First-principles data

We ran r2SCAN meta-GGA on Sc$_{6}$Cu$_{5}$Au in Cmmm and found that its Sc 3d electron count per atom (filled states) is 1.9, its normalized first moment of the occupied Sc 3d projected density of states about E$_{F}$ is -1.94 eV, its Cu 3d electron count per atom (filled states) is 9.7, its normalized first moment of the occupied Cu 3d projected density of states about E$_{F}$ is -3.31 eV, its Au 5d electron count per atom (filled states) is 9.5 and its normalized first moment of the occupied Au 5d projected density of states about E$_{F}$ is -5.55 eV. We ran r²SCAN shifted to the HSE06 gap on tribarium tungstate (Ba$_{3}$WO$_{6}$) in C2/m and found that its refractive index extrapolated to infinite wavelength is 2.04, its optical dielectric constant is 4.15, its index of refraction n for 589 nm light is 2.09, its optical birefringence (λ → ∞) is 0.025, its birefringence Δn at 589 nm is 0.030 and its Abbe number is 27. We ran r2SCAN meta-GGA on Sc$_{3}$TiRh$_{4}$ in P4/mmm and found that its unscreened Drude ħω_p is 3.92 eV, its minimum principal-axis bare plasma energy ħω_p,min is 3.60 eV, its lowest plasmon frequency is 10.85 eV, its localised surface plasmon Q factor (−ε$_{1}$/ε$_{2}$) for 633 nm light is 0.18, its percentage of solar radiation absorbed by an opaque slab is 44 % and its visible transmittance T$_{vis}$ at a film thickness of 10 nm is 39 %. When FeAlO3 in R-3 is calculated with r²SCAN+U, the convex hull distance ΔE$_{hull}$ is 38 meV per atom and the crystal density is 4.63 g/cm^3.